First-principles data

Within r2SCAN, C on O's site in α-quartz SiO2 (P3221) (charge -2, C1 symmetry, local vibrational mode: the only one, in a phonon gap) (remark: its lab check passed, but had no case like this) is found to have a harmonic wavenumber of 1013 cm-1.

Within PBEsol ΔSCF on r2SCAN+rVV10 geometries, a Cl atom (in Cl3Zr; bonded to Zr, and to Hf of the surface; one of 2 alike) of reacted ZrCl4 (split into Cl3Zr (on Hf and O) and Cl (on Hf)) on (-111)-oriented monoclinic HfO2 after surface hydroxylation (2.3 × 10¹⁴ terminal and 2.3 × 10¹⁴ bridging OH groups/cm²) (adsorbed at an areal density of 0.76/nm²) (remark: its lab check passed, but had no case like this; other products may be lower) is found to have a core-level Cl 2p3/2 binding energy (from the vacuum level of the adsorbate-free surface, calibrated to one measured line) of 203.79 eV.

substitutional Sn on the Si site at the (112)[1-10] symmetric tilt grain boundary of C11b MoSi2 (1.22 solute atoms/nm²) was studied in r2SCAN + Landauer transport (remark: this method missed its lab check on pure metals' clean boundaries; may not be converged; sensitive to the cell, as the crystal has few channels), where its specific resistance added to the clean boundary's equals -3.8 fΩ m², its specific resistance equals 11.1 fΩ m², its mean electron reflection probability equals 58.9 % and its Landauer conductance per area equals 0.05329 ×10¹⁵ S/m².

Within HSE06 on r2SCAN geometries, a Ga atom (bonded to 4 O at 1.85 to 1.89 Å) (the higher in coupling of 2 such) in amorphous InGaZnO4 (cooled at 3 K/ps) (defect-free, quenched sample 5) (remark: such values missed their lab check; a learned potential made the glass) is found to have a quadrupole coupling C_Q of ⁷¹Ga of 22.4 MHz.

Within transition-state theory on ωB97M-V//r2SCAN+rVV10, the reaction O-H* + HfCl4 → O-HfCl3* + HCl at a full inhibitor layer of (dimethylamino)trimethylsilane (bound by SiMe3(NMe2) + H* → SiC3H9* + C2H7N; 2.7 per nm²) on non-crystalline Al2O3 with 7.2 surface OH groups per square nanometer (at a gas pressure of 10 Pa, in a 1.11 nm² simulation cell) (remark: not checked against measurements; one patch of a glass that a learned potential made; the slab has a lower form; with estimated vibrations) is found to have a log10 of the net rate per site in s⁻¹, ignoring competing reactions (150 °C) of 2.0, a log10 of the net rate per site in s⁻¹, ignoring competing reactions (250 °C) of 1.3 and a log10 of the net rate per site in s⁻¹, ignoring competing reactions (350 °C) of 0.8.

Au on Si's site next to interstitial H in diamond cubic Si (Fd-3m) (net spin 1 μB at charge +1 and 2 μB at charge 0) was studied in HSE06 (remark: the spin is unsure; such energies were too low in their lab check), where its vertical emission energy if radiative (electron capture at charge +1) equals 0.82 eV, its vertical photoionization energy (electron release from charge 0) equals 1.00 eV, its vertical emission energy if radiative (hole capture at charge 0) equals 0.14 eV and its vertical photoionization energy (hole release from charge +1) equals 0.32 eV.

Within HSE06+rVV10 on r2SCAN+rVV10 geometries, one Ag atom on free-standing monolayer 1H-MoS2 with a 21.8° tilt boundary of pentagons and heptagons, with S-S bonds (remark: the same calculation in r2SCAN+rVV10 missed its lab check) is found to have a binding energy (at its deepest site, against the free atom, positive if bound) of 1.70 eV and an energy relative to an adatom on the pristine sheet (at its deepest site) of -0.98 eV.

CH3C(O)O adsorbed on Mo(110) was studied in rev-vdW-DF2, where its net Bader charge on the adsorbate equals -1.26 e, its work function change on adsorption (one adsorbate per 1.12 nm²) equals -0.30 eV and its highest harmonic wavenumber of the adsorbate equals 3049 cm-1.

The removal of one surface atom as AlF(g) on F-covered Al(111) at a coverage of 10.9 F atoms/nm², starting from the clean surface (in-plane supercell area: 0.83 nm2) was studied in RPBE//r2SCAN+rVV10 (remark: not checked against measurements; a rebuilt layer, which a real surface needn't reach; an upper bound), where its removal energy (at the easiest site found, with any ligands taken from the surface) equals 1.36 eV.

Within r2SCAN-D4/SMD//B3LYP-D4 with no outer waters, the aqueous conversion of [Ta(C6H4O2)2(OH)(H2O)2] (pentagonal bipyramidal, singlet, ligand bound by 4 phenolic O) to [Ta(C6H4O2)(C6H5O2)(OH)2(H2O)2] (pentagonal bipyramidal, singlet, ligand bound by 3 phenolic O, protonated at phenolic O) (balanced by liquid water; ligand, in any protonation state: catecholate) (remark: not checked against measurements) is found to have a standard Gibbs energy change at 25 °C of 14.6 kJ/mol.

Within LC-ωPBE-D3(BJ)/SMD//B3LYP-D4, the aqueous cleavage of the Si-O bond of SiF3-OB(OH)3⁻ (a cluster model of borosilicate glass) by HF with H3O⁺ (3 additional explicit water molecules, 1 M preassociated etchant, associative pathway) (remark: this method missed its lab check; in ωB97M-V/SMD it lies below a neighboring minimum, so is no barrier from that side) is found to have a Gibbs energy of the second transition state relative to the separated reactants (H transfer, 25 °C) of -26.2 kJ/mol.

Within rev-vdW-DF2 on r2SCAN+rVV10 geometries, the reaction Si-O + HBr → Si-Br + H-O of one molecule with one Si-O bond in porous carbon-doped oxide (SiCOH) with a methyl-to-silicon ratio of 2:3 (Si27C18O45H54 supercell) (one 1.63 Å bond chosen for a low-energy final state, first coordination shell 3 O + 1 C around the attacked Si and 2 Si around the leaving O, whose bond angle is 151°) (remark: barely checked against measurements; the glass is a bond-switching model; probably about 0.2 eV too low, to judge by coupled cluster on molecules) is found to have a transition-state energy (relative to the free gas and the empty glass) of 0.83 eV and an activation barrier (from the molecule's lowest state beside the bond) of 1.16 eV.

Within PBEsol, hcp-Ru STGB (11-21)[1-100] with S solute (A = 0.84 nm² per solute) (remark: only its sign in r2SCAN was checked against measurements) is found to have a Rice-Wang change in the work of separation per solute atom (negative if embrittling) (solute left where the cleavage finds it) of -2.44 eV.

Within ωB97M-V/C-PCM//B3LYP-D4, the Si–N bond-breaking reaction between HF and Si(NH2)2F-NHSiH3 (silicon nitride in the cluster approximation) under aqueous conditions (associative pathway, 3 additional explicit waters, etchant concentration 1 mol/L) (remark: this method missed its lab check) is found to have a Gibbs energy of the third intermediate relative to the separated reactants (adduct, 25 °C) of -77.8 kJ/mol, a Gibbs energy of the fourth intermediate relative to the separated reactants (adduct, 25 °C) of -27.4 kJ/mol, a Gibbs energy of the fifth transition state relative to the separated reactants (H transfer, 25 °C) of -25.2 kJ/mol, a Gibbs energy of the fifth intermediate relative to the separated reactants (adduct, 25 °C) of -42.1 kJ/mol, a Gibbs energy of the sixth transition state relative to the separated reactants (Si-N breaks, 25 °C) of -28.3 kJ/mol and a Gibbs energy of the product complex relative to the separated reactants (25 °C) of -106.8 kJ/mol.

Within r2SCAN+rVV10, polar orthorhombic Hf0.5Zr0.5O2 (space group 29) with cation-site Mg at 3.12% and compensating O vacancies on 1.56% of the O sublattice ((111) growth plane, -1% biaxial strain, disorder represented by a single quasi-random Zr16Hf15MgO63 supercell) is found to have a mean Born effective charge of Mg of 2.25 e, a mean Born effective charge of Hf of 5.21 e, a mean Born effective charge of Zr of 5.30 e and a mean Born effective charge of O of -2.62 e.

Within optB88-vdW//rev-vdW-DF2, the surface reaction TaI5* + SiH3* ⟶ TaI4* + SiH3I* on the Si-terminated TaSi2(10-12) slab (remark: the same calculation in rev-vdW-DF2 missed its lab check; close to its periodic image, so may depend on the cell's size; the barrier may be far too high, as the path may not begin at the reactant's lowest pose; further bonds break past the saddle) is found to have an activation barrier from the separately adsorbed reactants of 1.01 eV.